formula & space group & theory & bulk modulus B_0 [GPa] \\
\hline
LuCuO₂ & #194 & SevenNet-l3i5 (machine-learned potential) & 116 \\
HfNbPd₄ & #47 & GGA-PBEsol & 198 \\